Simulation summary

formula, system, theory, remark, quadrupole coupling C_Q of ¹¹⁵In [MHz], field-gradient asymmetry η
a-InGaZnO4, "In atom (bonded to 5 O at 2.05 to 2.18 Å), sample 5, generated by quenching, no defect introduced", r²SCAN, "such values missed their lab check, which had only other elements; a learned potential made the glass", -99, 0.54